Simulation summary

Pt2Ga2Te5 in P3m1
functional: r2SCAN+rVV10
theoretical density: 8.24 g/cc
ΔE vs. competing phases: 20 meV per atom
cohesive energy of the solid: 3.86 eV/atom
DOS at the Fermi level: 0.25 per eV per atom